Q: What does LAK + Boltzmann transport with a constant relaxation time give for orthorhombic Lu3Cu4Si4 (space group Immm, #71) (r2SCAN structure, axes a < b < c) (remark: the same calculation in r2SCAN missed its lab check on Hall coefficients for a constant mean free path; a component's sign depends on the scattering that is assumed; so anisotropic that a polycrystal's value can lie far from the mean)?
A: The normal Hall coefficient at 295 K (low field along a, negative for n-type conduction) is 5.17 ×10⁻¹⁰ m³/C, the ordinary Hall coefficient R0 at 295 K in a weak field parallel to b (negative for electron-like carriers) is -0.798 ×10⁻¹⁰ m³/C, the low-field ordinary Hall coefficient RH at 295 K for B ∥ c is 10.0 ×10⁻¹⁰ m³/C and the low-field ordinary Hall constant at 295 K, averaged over field directions (positive if hole-like) is 4.79 ×10⁻¹⁰ m³/C.

Q: What does B2GP-PLYP-D3(BJ)//ωB97X-D3(BJ) give for dissociative electron attachment to gas-phase GeH(SiH3) yielding Ge(SiH3)⁻ + H (remark: not checked against measurements)?
A: The thermochemical threshold at 0 K is 1.24 eV.

Task: estimate the binary-encounter-Bethe (BEB) theory on Hartree-Fock orbitals with an ωB97M-V threshold result for gaseous Mg(NEt2)(OH) (name: (diethylamido)(hydroxo)magnesium) (remark: not checked against measurements).
Answer: total electron-impact ionization cross section at 50 eV 16.5 Å², total electron-impact ionization cross section at 70 eV 17.5 Å², total electron-impact ionization cross section at 100 eV 17.1 Å², total electron-impact ionization cross section at 200 eV 13.6 Å², total electron-impact ionization cross section at 500 eV 7.98 Å² and total electron-impact ionization cross section at 1000 eV 4.84 Å²

Q: What does PW6B95-D3(BJ)//ωB97X-D3(BJ) give for the insertion channel of the gas-phase SiCl2 + GeCl4 reaction leading to GeCl3SiCl3 (remark: the same calculation in ωB97M-V missed its lab check on activation energies)?
A: The activation enthalpy at 298 K relative to the separated reactants on the singlet surface is 25.2 kJ/mol.

Q: What does r²SCAN+rVV10 give for an adsorbed zinc cluster of 4 atoms on clean α-Al2O3(0001) (lowest form found, unreacted with the surface) (remark: this method missed its lab check)?
A: The cluster binding energy per atom vs. separated adatoms on the surface (positive = bound) is 0.48 eV, the binding energy of one atom to the rest of the adsorbed cluster, relative to an isolated adatom (positive if bound) is 0.80 eV, the formation energy per atom with respect to bulk metal is 0.83 eV, the binding energy per atom relative to free atoms (positive = bound) is 0.86 eV and the binding energy relative to separate adsorbed clusters of 2 and 2 atoms (positive if bound) is 0.83 eV.

Task: estimate the rev-vdW-DF2 result for the H-transfer step from adsorbed CH3CH(CH3)NC(CH3)O to the Co(0001) surface, CH3CH(CH3)NC(CH3)O* → CH3CH(CH2)NC(CH3)O* + H* (remark: this method missed its lab check).
Answer: activation energy from the adsorbed reactant 0.76 eV

Q: What does harmonic transition-state theory on r²SCAN+rVV10//rev-vdW-DF2 give for adsorbed Si2H6 + adsorbed Cl → adsorbed SiH3SiH2 + adsorbed HCl on Si-terminated NbSi2(10-12) (remark: the same calculation in rev-vdW-DF2 missed its lab check on barriers)?
A: The base-10 logarithm of the per-site forward rate constant in s⁻¹ at 200 °C and unit coverages is -0.6, the base-10 logarithm of the per-site forward rate constant in s⁻¹ at 300 °C and unit coverages is 1.9, the base-10 logarithm of the per-site forward rate constant in s⁻¹ at 400 °C and unit coverages is 3.7 and the log10 of the reverse rate constant in s⁻¹ at 300 °C, per site at unit coverages is 6.8.

Task: estimate the RPBE result for the (11-21) twin boundary in WC-type MoP (remark: not checked against measurements).
Answer: work of separation into two free surfaces 3.32 J/m2

Q: What does PBE0-D3(BJ)//ωB97X-D3(BJ) give for the MoO2Br + Cl⁻ channel of DEA to gaseous MoO2ClBr (remark: not checked against measurements)?
A: The thermochemical threshold at 0 K is 0.69 eV.

Task: estimate the LAK on r²SCAN geometries result for tin-doped germanium (Fd-3m) with a substitutional dopant concentration of 2.0×10²⁰ cm⁻³ (0.463 at.%) (periodic array of neutral dopants, at the undoped r2SCAN lattice, no spin-orbit coupling, conduction band edge taken at L) (remark: not checked against measurements).
Answer: calculated Eg (undoped host) 0.754 eV and calculated energy gap between the highest occupied and lowest unoccupied bands of the doped cell on the k-point mesh 0.747 eV

Task: estimate the HSE06 ΔSCF on r²SCAN+rVV10 geometries result for a surface F atom (bonded to 2 Hf; 3.0 Å below the adsorbate-free surface's top heavy atom) beside intact adsorbed acetylacetone (enol) on surface-fluorinated (-111)-oriented monoclinic HfO2 (fluorine areal density 18.3 nm⁻²) (coverage 0.76 per nm²) (remark: its lab check passed, but had no case like this; the surface is metastable, as it has a lower form; a bond of the surface opens).
Answer: F 1s binding energy (referenced to the vacuum level of the adsorbate-free surface, calibrated to one measured line) 693.43 eV

Q: What does r²SCAN+rVV10 give for the reaction Si-N + H2 → Si-H + H-N of one molecule with one Si-N bond in a-SiBCN containing 8 at.% H (Si28B24N54C8H10 cell) (at one 1.77 Å bond picked as typical, with the attacked Si bonded to 4 N, and the leaving N to 1 B and 2 Si at angles of 110° and 130° to the bond, with the molecule beside it, before it reacts) (remark: the glass is a bond-switching model)?
A: The Bader atomic charge Q of the attacked silicon centre is 3.07 e, the net Bader charge on the departing N is -2.30 e, the Bader charge on the attacking H atom of the molecule is 0.02 e and the AIM charge on the hydrogen atom being transferred is -0.03 e.

Task: estimate the HSE result for a Si vacancy defect in zinc-blende Si0.5Ge0.5 (an ordered alloy, net spin 2 μB at charge -2 and 1 μB at charge -3) (remark: the spin is unsure).
Answer: (2-/3-) triple acceptor level above the valence band 1.06 eV and (2-/3-) triple acceptor level below the conduction band 0.03 eV

Task: estimate the optB88-vdW//rev-vdW-DF2 result for Al(C2H5)I* dissociation to AlI* + C2H5* on Al3Ti(110)-Al (remark: this method puts whole depositions too far uphill).
Answer: reaction energy E_rxn, non-interacting separate adsorbates 0.46 eV

Q: What does RPBE give for Rh on Si's site paired with one Si vacancy in Rh2Si (space group Pnma) (remark: the same calculation in r2SCAN missed its lab check on diffusion in compounds; a lower path may exist)?
A: The Q∥c (formation plus migration), stoichiometric crystal at 300 °C is 5.23 eV.

Q: What does DD-PBE0 on HSE06 geometries give for a pair made of Al at a substitutional site and Pt at a substitutional site in Si (silicon) (charge 0, spin 1/2, about C1 symmetry, nucleus: Si with 4 Si at 2.35 to 2.36 Å, 3.78 Å from the atom with the most spin)?
A: The site spin magnetisation (Voronoi-cell integration) is 0.025 electrons.